1. tetragonal MoRe3O12 [P4/mmm, no. 123]: GGA-PBEsol density of states within about 0.4 eV of the Fermi energy 0.190 states/eV per atom
2. cubic Fe [Fm-3m, no. 225], ferromagnetic (001) sheets with alternating magnetization: GGA-PBE density of states within about 0.4 eV of the Fermi energy 1.297 states/eV per atom, relative energy vs. the run started from ferromagnetic order -65.81 meV per Fe atom
3. hexagonal Al3Zr10Sb3 [P-62m, no. 189]: r²SCAN density of states within about 0.4 eV of the Fermi energy 0.560 states/eV per atom
4. tetragonal In [I4/mmm, no. 139]: PBE+D3(BJ) (remark: doubtful) density of states within about 0.4 eV of the Fermi energy 0.489 states/eV per atom
5. trigonal ReMoS3Se [P3m1, no. 156], biaxial ε∥ = +1.2%, (0001) plane: PBE+D3(BJ) density of states within about 0.4 eV of the Fermi energy 0.475 states/eV per atom, spin polarization near the Fermi level 10.33 %, largest single-site spin moment (m_max) 0.450 Bohr magnetons, ΔE vs. the undeformed cell 2.322 meV per atom, average in-plane stress (tensile positive) 1.843 GPa
6. monoclinic NbTiHf2N4 [P2/m, no. 10]: TPSS density of states within about 0.4 eV of the Fermi energy 0.365 states/eV per atom
7. tetragonal PbCdZnO3 [P4mm, no. 99], under an applied pressure of 1.5 GPa: r²SCAN+rVV10 density of states within about 0.4 eV of the Fermi energy 0.042 states/eV per atom
8. monoclinic Ni2TeCS2 [P2_1, no. 4], biaxial ε∥ = +1%, (001) plane: GGA-PBE density of states within about 0.4 eV of the Fermi energy 0.557 states/eV per atom, ΔE vs. the undeformed cell 1.299 meV per atom, average in-plane stress (tensile positive) 1.394 GPa
9. trigonal PtSn3Te8 [P-3m1, no. 164]: PBE+rVV10L density of states within about 0.4 eV of the Fermi energy 0.575 states/eV per atom
10. hexagonal Co2Mg [P6_3/mmc, no. 194], spin polarization neglected: rSCAN density of states within about 0.4 eV of the Fermi energy 1.252 states/eV per atom
11. trigonal VTaN2 [P3m1, no. 156]: LDA density of states within about 0.4 eV of the Fermi energy 0.572 states/eV per atom
12. hexagonal Zr5MoN6 [P-6m2, no. 187], lattice parameters set to HfZr5N6 values: r²SCAN density of states within about 0.4 eV of the Fermi energy 0.419 states/eV per atom
13. Sn6C5Ge [P3m1]: LDA density of states within about 0.4 eV of the Fermi energy 0.169 states/eV per atom
14. orthorhombic Ni3CoTi2Si6 [Amm2, no. 38]: GGA-PBE density of states within about 0.4 eV of the Fermi energy 0.325 states/eV per atom
15. trigonal HfSi5C5Sn [P3m1, no. 156], under an applied pressure of 5 GPa: GGA-PBE (remark: doubtful) density of states within about 0.4 eV of the Fermi energy 0.193 states/eV per atom
16. hexagonal TaVC2 [P-6, no. 174], under an applied pressure of 10 GPa: r²SCAN (remark: doubtful: the average over energy may be far from the value at the Fermi level itself, and can even change the other way) density of states within about 0.4 eV of the Fermi energy 0.391 states/eV per atom
17. tetragonal Fe5B2Si [I4/mcm, no. 140], biaxial ε∥ = -0.8%, (001) plane: LDA density of states within about 0.4 eV of the Fermi energy 0.921 states/eV per atom, spin polarization near the Fermi level -40.59 %, largest single-site spin moment (m_max) 1.883 Bohr magnetons
18. TiTaNbC3 [P-3m1], P-3m1 order with 0% unlike pairs: TPSS density of states within about 0.4 eV of the Fermi energy 0.308 states/eV per atom
19. orthorhombic CuCsI3 [C222_1, no. 20], lattice parameters set to CsCuBr3 values: GGA-PBEsol density of states within about 0.4 eV of the Fermi energy 0.459 states/eV per atom
20. trigonal Sn2Si4C3Ge3 [P3m1, no. 156]: rev-vdW-DF2 density of states within about 0.4 eV of the Fermi energy 0.195 states/eV per atom
21. tetragonal Pd6PtCo7 [P4/mmm, no. 123], under an applied pressure of 4 GPa: vdW-DF2 density of states within about 0.4 eV of the Fermi energy 1.161 states/eV per atom, spin polarization near the Fermi level -74.68 %, largest single-site spin moment (m_max) 1.825 Bohr magnetons
22. rhombohedral Co7Mo3Ta3 [R3m, no. 160]: r²SCAN density of states within about 0.4 eV of the Fermi energy 1.041 states/eV per atom
23. tetragonal Zn3Ca2Ba2HgO8 [P4/mmm, no. 123], +0.8% uniaxial deformation along [100]: GGA-PBEsol density of states within about 0.4 eV of the Fermi energy 0.132 states/eV per atom, ΔE vs. the undeformed cell 0.237 meV per atom, uniaxial normal stress (compression negative) 0.746 GPa
24. monoclinic Ti3NbO8 [C2/m, no. 12]: BLYP (remark: doubtful: the average over energy may be far from the value at the Fermi level itself, and can even change the other way) density of states within about 0.4 eV of the Fermi energy 0.360 states/eV per atom
25. trigonal Ge5C7 [P3m1, no. 156]: GGA-PBE density of states within about 0.4 eV of the Fermi energy 0.142 states/eV per atom
26. trigonal BiSnInAg9 [P3m1, no. 156], +2% biaxial (0001) strain at constant perpendicular cell length: GGA-PBE density of states within about 0.4 eV of the Fermi energy 0.341 states/eV per atom, ΔE vs. the undeformed cell 7.233 meV per atom, average in-plane stress (tensile positive) 2.813 GPa
27. trigonal NbZrHfN3 [P-3m1, no. 164]: GGA-PBE density of states within about 0.4 eV of the Fermi energy 0.338 states/eV per atom
28. monoclinic Ta3WO8 [Cm, no. 8], under an applied pressure of 6 GPa: GGA-PBEsol density of states within about 0.4 eV of the Fermi energy 0.234 states/eV per atom
29. orthorhombic Al8AgCuNi2Pt4 [Imm2, no. 44], biaxial ε∥ = +1%, (001) plane: r²SCAN density of states within about 0.4 eV of the Fermi energy 0.275 states/eV per atom
30. tetragonal CoPdCaAs2 [P-4m2, no. 115]: GGA-PBE density of states within about 0.4 eV of the Fermi energy 0.651 states/eV per atom, largest single-site spin moment (m_max) 1.304 Bohr magnetons
31. trigonal CuAg6Co5 [P3m1, no. 156], -3.6% biaxial (10-10) strain at constant perpendicular cell length: GGA-PBE density of states within about 0.4 eV of the Fermi energy 0.727 states/eV per atom, spin polarization near the Fermi level -59.18 %, largest single-site spin moment (m_max) 1.762 Bohr magnetons, average in-plane stress (tensile positive) -12.58 GPa
32. tetragonal Pt7Co6Fe [P4/mmm, no. 123], under an applied pressure of 10 GPa: GGA-PBE density of states within about 0.4 eV of the Fermi energy 1.105 states/eV per atom, spin polarization near the Fermi level -54.92 %, largest single-site spin moment (m_max) 2.904 Bohr magnetons